First-principles data

With r²SCAN+rVV10, we obtain for the ligand transfer F* + SOCl2 → Cl* + SOFCl, which hands Cl to a top Mg atom (originally bonded to 5 F) on MgF2(110) (1.58 nm² cell) (remark: this method missed its lab check on barriers; a lower path may exist; the product has a lower form) an overall activation energy with desorption included, taken as the largest climb from any state to a later one of 2.28 eV.
With ωB97M-V//r²SCAN+rVV10, we obtain for the ligand transfer F* + SiF2Cl2 → Cl* + SiF3Cl, which hands Cl to a top La atom (originally bonded to 9 F) on LaF3(0001) (1.33 nm² cell) (remark: r2SCAN+rVV10 missed its lab check on barriers; a higher saddle may lie on the way; a more strongly bound state lies off this path; other bonds change too) an overall activation energy with desorption included, taken as the largest climb from any state to a later one of 0.53 eV.
Calculations on the reaction O-Ru(C5H5)(CO)2* + H2O → O-Ru(OH)(CO)2* + CpH (co-reactant's ligand exchange; following O-H* + RuCpEt(CO)2 → O-Ru(C5H5)(CO)2* + C2H6; the grafted Ru is bonded to one O of the surface) on alpha-cristobalite SiO2 (101) surface, single silanol coverage 4.9 /nm² (1.63 nm² cell) with RPBE//r²SCAN+rVV10 (remark: r2SCAN+rVV10 missed its lab check on barriers; the path ends above the lowest product, and the step's own rise may be far lower) yield an overall reaction barrier, maximum energy rise from any state to a subsequent state, including product desorption of 1.81 eV.
With r²SCAN+rVV10 on rescaled rev-vdW-DF2 geometries, we obtain for O ingress at the Si-terminated (021) face of ZrSi2 (axes c < a < b, the most weakly bound atom of an adsorbed layer of 9.8 O atoms/nm² (6 per cell), with the others left on the surface, from its most stable site up to 2.58 Å deep to that 2.58 to 5.16 Å deep) (remark: not checked against measurements; metastable, as a structure with a displaced host atom lies lower) an overall activation barrier Ea (not ZPE-corrected) of 2.65 eV.
Calculations on inward diffusion of N at the Si/Ti-terminated TiSi(210) surface (axes b < c < a, the most weakly bound atom of an adsorbed layer of 5.1 N atoms/nm² (5 per cell), with the others left on the surface, from its most stable site on the surface to that up to 2.15 Å deep) with BEEF-vdW on rescaled rev-vdW-DF2 geometries (remark: not checked against measurements) yield an overall activation barrier Ea (not ZPE-corrected) of 1.20 eV.
With rev-vdW-DF2//r²SCAN+rVV10, we obtain for the reaction O-H* + SiMe3(OMe) → O-SiMe3* + MeOH (first ligand exchange) on α-Al2O3(0001), hydroxylated, 15.3 bridging OH groups/nm² (1.37 nm² cell) (remark: r2SCAN+rVV10 missed its lab check on barriers; the path ends above the lowest product, and the step's own rise may be far lower) an overall reaction barrier, maximum energy rise from any state to a subsequent state, including product desorption of 2.15 eV.
With RPBE on rescaled rev-vdW-DF2 geometries, we obtain for outward migration of atomic nitrogen at the aluminum-terminated (100) surface of RuAl (the most weakly bound atom of an adsorbed layer of 5.6 N atoms/nm² (4 per cell), with the others left on the surface, from its most stable site 2.15 to 4.3 Å deep to that up to 2.15 Å deep) (remark: not checked against measurements) an overall activation barrier Ea (not ZPE-corrected) of 1.65 eV.
With r²SCAN+rVV10, we obtain for the etch step *Zn + *OH + HF(g) + H2O(g) → *Zn-F + H2O(g) + H2O(g) (HF turning OH into H2O, with H2O as the proton's relay) on hydroxylated wurtzite ZnO(0001), with 5.6 bridging OH per nm² (1.08 nm² cell) (remark: not checked against measurements; a better way to the gas may need less; a higher saddle may lie on the way; other bonds change too; the polar slab has an unscreened field; the saddle covers only a later part of the step) an effective barrier (largest energy rise from an earlier to a later state along the pathway, including desorption) of 2.62 eV.